Simulation summary

- VFe4Co (No. 156), (01-12) surface plane: r2SCAN specific surface energy 2.6 J m⁻²
- HfNbC2 (No. 166), (10-14) surface plane: r2SCAN specific surface energy 1.7 J m⁻²
- S4N4 (tetrasulfur tetranitride) (No. 121), (103) surface plane: r2SCAN (remark: perhaps lowered by a distortion) specific surface energy 0.0 J m⁻²
- RbPb2Sn2 (I4/mmm), (102) surface: r2SCAN+rVV10 (remark: perhaps lowered by a distortion) specific surface energy 0.4 J m⁻²
- Sm2Cr2Fe15 (No. 166), (01-12) surface plane: r2SCAN specific surface energy 1.9 J m⁻²
- CuGa3As2Te2 (P-4m2), (114) surface: r2SCAN+rVV10 specific surface energy 0.6 J m⁻²
- Sr4ZrN4 (No. 2), (011) surface plane: r2SCAN specific surface energy 0.9 J m⁻²
- SrPdIn2 (No. 63), (130) surface plane: r2SCAN specific surface energy 0.7 J m⁻²
- Nb6AlSn (No. 200), (210) surface plane: r2SCAN specific surface energy 2.1 J m⁻²
- Li2Sr2Mg15 (No. 166), (21-31) surface plane: r2SCAN specific surface energy 0.7 J m⁻²
- LaCu2In2 (No. 129), (104) surface plane: r2SCAN+rVV10 specific surface energy 1.3 J m⁻²
- RuAuBe2 (No. 225), (110) surface plane: r2SCAN+rVV10 specific surface energy 2.5 J m⁻²